Calculated properties

Calculations on a Ni(CO)3 adsorbate on Si-terminated NiSi2(111) bearing 15.6 Ni atoms nm⁻² (slab area 1.15 × 10⁻¹⁴ cm² per cell) with rev-vdW-DF2 yield a minimum adsorbate–surface Ni–Si distance of 2.34 Å, a shortest Ni_ads–Ni_surf distance of 2.46 Å, a minimum adsorbate–surface C–Ni distance of 1.85 Å, an intramolecular Ni–C bond length of the adsorbed species of 1.95 Å and an intramolecular C–O bond length of the adsorbed species of 1.17 Å.